First-principles data

Formula, Symmetry, Theory, Formation energy per atom [eV per atom]
Ca3SmSb3, #9, r2SCAN+rVV10, -1.3